At the r²SCAN0 level, uvarovite (Ca3Cr2Si3O12) shows a calculated band gap of 6.99 eV.